Simulation summary

We ran r2SCAN on monoclinic Nb8CsO14 (C2/m, #12) and found that its bulk modulus B0 is 180 GPa. When tetragonal Rh2DyGe2 (I4/mmm, #139) is calculated with r2SCAN, the bulk modulus B0 is 148 GPa. When CuRhTe4 (P2/m) is calculated with r²SCAN+D4, the bulk modulus B0 is 40 GPa. We ran r2SCAN on orthorhombic NaGeB3O7 (Pna2_1, #33) and found that its bulk modulus B0 is 15 GPa.